m-hafnium oxide, pair made of a Lu atom occupying a Hf lattice site and a Ta atom occupying a Hf lattice site (Lu<sub>Hf</sub>–Ta<sub>Hf</sub>), charge -1, spin 1/2, about C1 symmetry, nucleus: Ta with 7 O at 2.00 to 2.24 Å, part of the defect and with the most spin
functional: DD-PBE0 on HSE06 geometries
remark: transition-metal guests' couplings missed their lab check; the orbital term is left out, and may be large; the isotropic part lacks core polarization
A<sub>dip</sub>(¹⁸¹Ta) (A∥ = A<sub>iso</sub> + 2A_dip): -70.4 MHz